Calculated properties

DFT (r2SCAN) gives sodium tungstate (Na₂WO₄) (space group Cmcm) a lowest optical phonon at the zone centre (negative if imaginary) of 29.80 cm⁻¹.

DFT (r2SCAN) gives Cs2LiLuCl6 (space group Fm-3m) a lowest optical phonon at the zone centre (negative if imaginary) of 53.94 cm⁻¹.

PBEsol+D3(BJ) gives rutile GeO2 (space group P42/mnm) (at 8 GPa) a hole mass (harmonic mean over directions) of 1.247 m_e.

PW91 gives zinc tin phosphide (ZnSnP₂) (space group Fdd2) (I4̄ atomic arrangement) (remark: doubtful: it includes the strain energy of another functional's geometry) an energy relative to the I-42d order of 0.007 meV/atom.

SevenNet-l3i5 (machine-learned potential) predicts that Rh₃Cu₃Ni₂ (space group R3̄m) has a volume of 12.7 Å³ per atom.

PET-MAD-S 1.6 (machine-learned potential) gives Sc₂AlGaAs₄ (space group P4/mmm) a lowest optical phonon at the zone centre (negative if imaginary) of -40.26 cm⁻¹.

PET-OMat-S (machine-learned potential) gives Zr3Ti4N7 (space group Immm) a lowest optical phonon at the zone centre (negative if imaginary) of 108.5 cm⁻¹.

SevenNet-l3i5+D3(BJ) (machine-learned potential) predicts that In4Se3S (space group Pm) has a lowest optical phonon at the zone centre (negative if imaginary) of 31.73 cm⁻¹.